First-principles data

Cs12LiAg5BiTa5Te20Se4 in F222 | HSE06 | calculated band gap: 1.2 eV